Computed values

(100)-oriented tetragonal LaTiGe surface (space group No. 129), 10.3 Å thick film; HSE12s (remark: doubtful: it includes the strain energy of another functional's geometry); surface energy γ 1.32 J/m2